Calculated properties

formula  space group  system  functional  remark  result
GaAs  F-43m  ordered alloy with Be on 1 of 8 Ga sites, neutral Ga7BeAs8 cell of symmetry F-43m, in shear on (111) along [11-2], other stresses relaxed  r2SCAN  -  true shear stress at a shear strain of 1.4% 0.46 GPa; true shear stress at a shear strain of 3.5% 1.11 GPa; true shear stress at a shear strain of 7% 2.11 GPa; true shear stress at a shear strain of 10.5% 3.05 GPa; true shear stress at a shear strain of 14% 3.88 GPa; true shear stress at a shear strain of 17.5% 4.59 GPa
SiHCl2 + H2 abstraction channel of the gas-phase H + SiH2Cl2 reaction  -  -  ωB97M-V//ωB97X-D3(BJ)  -  Eckart transmission coefficient for the highest-energy transition state at 100 °C 2.1; Eckart transmission coefficient for the highest-energy transition state at 200 °C 1.6; Eckart transmission coefficient for the highest-energy transition state at 300 °C 1.4; Eckart transmission coefficient for the highest-energy transition state at 400 °C 1.3
Nb:ZrO2, monoclinic P21/c, with Nb on 12.5% and compensating vacancies on 3.12% of the cation sites  -  relaxed lattice parameters and positions (zero stress), one Zr27Nb4O64 SQS, no configurational averaging  HSE06 on r²SCAN+rVV10 geometries  not checked against measurements  E − E_Pca2_1 -69.4 meV per formula unit
OH-terminated amorphous SiO2 (4.1 OH nm⁻²)  -  HfCl4 adsorbed on a full inhibitor layer of 2,2,6,6-tetramethyl-3,5-heptanedione (enol) (bound by Hthd + OH* → C11H19O2* + H2O; 1.4 per nm²), less one molecule per cell,, 1.45 nm² supercell  optB88-vdW//r²SCAN+rVV10  not checked against measurements; one patch of a glass that a learned potential made; the slab has a lower form  molecular adsorption energy (negative if bound) -1.48 eV
gas-phase ligand exchange Rh(CH2CHCHCH2)Cp + AlH3 → RhH(CH2CHCHCH2) + AlH2Cp  -  -  CCSD(T)//ωB97X-D3(BJ)  not checked against measurements  enthalpy of reaction at 298 K 185.9 kJ mol⁻¹
dissociation step *CHCO → *CH + *CO on the (10-11) facet of Ru  -  -  RPBE//rev-vdW-DF2  not checked against measurements  ΔE of reaction with adsorbates at infinite separation -1.37 eV
hydroxylated α-Al2O3(0001), with 15.3 bridging OH per nm²  -  reaction O-H* + BCl3 → O-BCl2* + HCl (first ligand exchange), 1.37 nm² cell  rev-vdW-DF2//r²SCAN+rVV10  not checked against measurements; other bonds change too  reaction energy with both reactants and products at infinite separation -0.69 eV; energy of the adsorbed products relative to the separated reactants, before desorption -1.33 eV; product desorption energy 0.64 eV
H diffusion along the Σ5(310)[001] STGB in fcc Ag  -  -  PBEsol  the same calculation in r2SCAN missed its lab check  energy of H in the substitutional position above its ground-state configuration there 0.55 eV; ΔE(H_i) relative to the most stable H state there 0.00 eV
monoclinic hafnium(IV) oxide  -  Ir interstitial, spin magnetic moments of 2 and 1 μB in charge states +5 and +4, respectively  HISS  an unsure charge correction; such values missed their lab check  vertical emission energy for recombination of a conduction band electron with the defect in charge state +5 5.25 eV
reaction Al(acac)(CH3)* → Al(acac)* + CH3* on Rh(111)  -  acac: acetylacetonate  r²SCAN+rVV10//rev-vdW-DF2  the same calculation in rev-vdW-DF2 missed its lab check; the slab's lower magnetic state isn't used  E_a from the adsorbed reactant 0.72 eV
O3 adsorbed on Ge(100)-(2×1), with one H on each dimer atom  -  coverage 0.78 per nm², reacted: O3H (with H from the surface, on Ge)  HSE06-D3//r²SCAN+rVV10  not checked against measurements; other products may be lower  energy of reactive adsorption from the gas phase, negative for exothermic adsorption -2.92 eV
Ta in place of one Si atom in the top plane of the Ru/Si-terminated CsCl-type RuSi(110) surface  -  -  rev-vdW-DF2  this method missed its lab check on pure metals  formation energy of substitutional Ta on the Si site (referenced to the elemental solids) 0.52 eV; energy of segregation from the corresponding site 4.2 Å deep to this site (negative if favorable) 0.12 eV